Calculated properties

Ga2NbPO8 (P-4) was studied in PBEsol (remark: doubtful), where its electron effective mass equals 1.78 m₀.

the (100) Cu2AuSiS4 surface (#121) (film thickness 5.4 Å) was studied in r²SCAN+SOC (remark: doubtful: it includes the strain energy of another functional's geometry), where its surface energy γ equals 0.53 J/m2.

A (010) film of Ba3Cu2O5 (about 8 Å thick (on the ordered crystal's own axes), with Pb for the outermost Ba) was studied in HSE06 (remark: doubtful), where its calculated band gap equals 0.90 eV.

Within r²SCAN+D3(BJ), GaAlS2F2 (#6) is found to have a m_h* (harmonic average over directions) of 1.939 m₀ and an excess enthalpy over a mechanical mixture of P3m1 GaSF and P3m1 AlSF of 0.697 meV/atom.